DFT results

tetragonal LiMgRbS2 [I-4m2]
functional: PBEsol
static dielectric constant κ: 9

cubic O8Sr6Zr [Fm-3m]
functional: PBEsol
static dielectric constant κ: 15

Ba3In2O6 [I4/mmm], +2% uniaxial strain along [110], other dimensions held
functional: PBEsol
static dielectric constant κ: 35

tetragonal Rb4SeTe [P4/mmm]
functional: r2SCAN
static dielectric constant κ: 6

orthorhombic AuCdCsSe2 [Cmme], (001) plane strained biaxially by +1.5%
functional: r2SCAN
static dielectric constant κ: 11

rhombohedral BN [R3m]
functional: r2SCAN
static dielectric constant κ: 7
measured: BN (phase not stated): static permittivity 7.1 (298 K, from infrared measurement)

orthorhombic Hf2O8SnTi [Cmm2]
functional: r2SCAN
remark: doubtful: two programs disagree under PBEsol
static dielectric constant κ: 38

rhombohedral AcRbSeTe [R3m], constrained to the KAcSeTe lattice
functional: PBEsol
static dielectric constant κ: 11

monoclinic CdO3Sn [P21/m], uniaxially strained by -2.25% along [010], zero transverse strain
functional: PBEsol
remark: doubtful
static dielectric constant κ: 10

trigonal AgCdLaP2 [P3m1]
functional: PBEsol
remark: doubtful
static dielectric constant κ: 26

CaPbCdO2ICl [Cm]
functional: PBEsol
static dielectric constant κ: 13

monoclinic InKSTe [Cc]
functional: PBEsol
static dielectric constant κ: 10